DFT results

When the reaction O-AlEt2* + O3 → O-AlEt(CH2CH2-OOOH)* (oxidant's insertion; following O-H* + AlEt3 → O-AlEt2* + C2H6; the grafted Al is bonded to one O and one OH of the surface) on α-cristobalite SiO2(101) with 4.9 single silanols per nm² (1.63 nm² cell) is calculated with transition-state theory on HSE06-D3(BJ)//r2SCAN+rVV10 (remark: not checked against measurements; a higher saddle may lie on the way; a lower path may exist; a spin crossing wasn't calculated; a structure isn't fully relaxed; an electron probably moves on adsorption; its electronic state is in doubt; one determinant describes ozone poorly; the surface has already gained unpaired spins), the log10 of the surface reaction rate constant in s⁻¹, starting from the adsorbed state, at 100 °C is 0.2, the log10 of the surface reaction rate constant in s⁻¹, starting from the adsorbed state, at 200 °C is 2.5, the log10 of the surface reaction rate constant in s⁻¹, starting from the adsorbed state, at 300 °C is 4.0 and the log10 of the surface reaction rate constant in s⁻¹, starting from the adsorbed state, at 400 °C is 5.1.

We ran transition-state theory on HSE06-D3(BJ)//r2SCAN+rVV10 on the reaction Si-H* + Ti(OMe)4 → Si-Ti(OMe)3* + MeOH (ligand exchange on a hydrogen-ended surface) on Si(100)-(2×1), with one H on each dimer atom (1.18 nm² cell) (remark: not checked against measurements) and found that its base-10 logarithm of the forward reaction rate constant (s⁻¹) from the adsorbed complex at 100 °C is -2.4, its base-10 logarithm of the forward reaction rate constant (s⁻¹) from the adsorbed complex at 200 °C is 0.7, its base-10 logarithm of the forward reaction rate constant (s⁻¹) from the adsorbed complex at 300 °C is 2.8 and its base-10 logarithm of the forward reaction rate constant (s⁻¹) from the adsorbed complex at 400 °C is 4.3.

We ran transition-state theory on rev-vdW-DF2//r2SCAN+rVV10 on the etch step (*Ge)2(*GeF)GeF + HF(g) → (*Ge)2GeF2 + *GeHF (HF breaking the Ge-Ge dimer bond) on Ge(100)-2×1 with the dangling bond of every dimer atom saturated by one F (1.28 nm² supercell) (remark: r2SCAN+rVV10 missed its lab check on barriers) and found that its log10 k (k in s⁻¹, reaction from the adsorbed state, 25 °C) is -6.5, its log10 k (k in s⁻¹, reaction from the adsorbed state, 250 °C) is 1.7 and its log10 k (k in s⁻¹, reaction from the adsorbed state, 600 °C) is 6.1.